Calculated properties

formula & symmetry & theory & result \\
\hline
La2ZnCd3 & P-6m2 & r2SCAN & near-Fermi-level density of states (DOS, window half-width ≈ 0.4 eV) 0.759 states/eV per atom; Γ-point frequency of the computational cell's topmost phonon branch 145.3 cm⁻¹; ΔE$_{mix}$ vs. P6/mmm LaCd$_{2}$ and P6/mmm LaZn$_{2}$ 21.51 meV/atom \\
Nb6RhAu & Pm-3 & LAK & near-Fermi-level density of states (DOS, window half-width ≈ 0.4 eV) 0.935 states/eV per atom \\